{"compound": "β-Si3N4(0001) with 6.0 NH2 and 6.0 NH per nm²", "system": "etch step (*N)SiF3 + COF2(g) → *N(COF) + SiF4(g) (COF2 breaking the last Si-N back bond; once the site has reacted with 2 HF; the site also has a dative bond), 1.50 nm² cell", "method": "rev-vdW-DF2//r2SCAN+rVV10", "remark": "not checked against measurements; other bonds change too; the by-product is still bonded; the reference surface relaxed to a lower form", "reaction energy from separated reactants to adsorbed products [eV]": -1.04, "desorption energy E_des of the volatile product [eV]": 0.01}